| compound | system | functional | remark | result |
|---|---|---|---|---|
| gas-phase dissociative ionization e⁻ + Mo(MeCp)(CO)2 → Mo(MeCp)(CO)⁺ + CO + 2 e⁻ | - | ωB97M-V//ωB97X-D3(BJ) | not checked against measurements | thermochemical threshold energy at 0 K 8.16 eV |
| amorphous indium gallium zinc oxide with an atomic ratio of In:Ga:Zn = 2:2:1 | In atom (bonded to 6 O; 2.63 Å from the defect) at interstitial H (charge -1; as a hydroxyl; nearest metals Zn at 2.5 Å, In at 2.6 Å, In at 2.6 Å, Zn at 2.9 Å and Ga at 3.0 Å) | LAK on r²SCAN geometries | such values missed their lab check, which had only other elements; a learned potential made the glass; metals trap two of the electrons, and in HSE06 such forms are almost never as stable as charge +1; includes a lasting rearrangement of the glass | quadrupole coupling C_Q of ¹¹⁵In -170 MHz |